Computed values

With r2SCAN+rVV10, we obtain for SmPdGa3 (No. 119) a formation energy of -0.76 eV/atom.

Calculations on Ca24Ru5VO36 (No. 147) with r2SCAN meta-GGA yield a formation energy of -2.75 eV/atom.

Calculations on HfTa2AlC2 (No. 194) with r2SCAN meta-GGA yield a formation energy of -0.77 eV/atom.

Calculations on Ba2SnS4 (No. 14) with r2SCAN+rVV10 yield a formation energy of -1.71 eV/atom.

With r2SCAN meta-GGA, we obtain for AgAuS (No. 11) a formation energy of -0.10 eV/atom.

Calculations on cubic N2O4 with r2SCAN+rVV10 yield a formation energy of -0.23 eV/atom.

Calculations on La8Ir24Al15Si (Cmm2) with DFT (PBEsol) yield a formation energy of -0.81 eV/atom.

With r2SCAN+rVV10, we obtain for MgTiNi2Sb2 (No. 122) a formation energy of -0.62 eV/atom.

Calculations on Mn(IO3)2 (No. 4) with HSE06 hybrid DFT yield a formation energy of -0.64 eV/atom. Experiment gives Mn(IO3)2 (phase not stated) a formation enthalpy of -160 kcal/mol (298 K).

With revTPSS, we obtain for Zr3Zn2O (P4132) a formation energy of -1.11 eV/atom.

Calculations on antiperovskite Li3OBr with r2SCAN+rVV10 yield a formation energy of -1.86 eV/atom.

With r2SCAN meta-GGA, we obtain for LaPtAl4 (No. 63) a formation energy of -0.79 eV/atom.

Calculations on Lu16Zr15SiO56 (No. 8) with r2SCAN meta-GGA yield a formation energy of -3.66 eV/atom.

With r2SCAN meta-GGA, we obtain for RuAuBe2 (P4/mmm) a formation energy of -0.25 eV/atom.

With r2SCAN meta-GGA, we obtain for LiRu3Al4 (No. 229) a formation energy of -0.67 eV/atom.

Calculations on YZrNi2 (No. 11) with r2SCAN meta-GGA yield a formation energy of -0.41 eV/atom.

Calculations on Sr2La8SnSi5O26 (P1) with r2SCAN meta-GGA yield a formation energy of -3.42 eV/atom.

With HSE06 hybrid DFT, we obtain for CdZn7In8P8S8 (No. 1) a formation energy of -0.59 eV/atom.

With r2SCAN meta-GGA, we obtain for Rh34SiS30 (No. 221) (treated as non-magnetic) a formation energy of -0.54 eV/atom.

With r2SCAN meta-GGA, we obtain for ScCu3Al2 (No. 164) a formation energy of -0.32 eV/atom.

Calculations on Ba8CaZn7As8F8 (No. 119) with r2SCANh yield a formation energy of -2.18 eV/atom.

With r2SCAN+rVV10, we obtain for Li3ScBr6 (No. 5) a formation energy of -1.83 eV/atom.

Calculations on Sc2Ga (No. 194) (treated as non-magnetic) with r2SCAN meta-GGA yield a formation energy of -0.53 eV/atom.

Calculations on Pt7Ga (Fm-3m) with r2SCAN meta-GGA yield a formation energy of -0.23 eV/atom.